HISS gives H-decorated O vacancy near the interface of amorphous Al$_2$O$_3$ on amorphous SiO$_2$ (a-Al$_2$O$_3$ side of interface 1, d = 1.2 Å) (remark: one site in one model; a metastable level in HSE06; the passivant doesn't stay bonded at the defect; includes a wider rearrangement of the stack; its depth differs with its charge; the same calculation in HSE06 missed its lab check) an ε(+3/+2) − E$_{VBM}$, a-Al$_2$O$_3$ of 4.37 eV.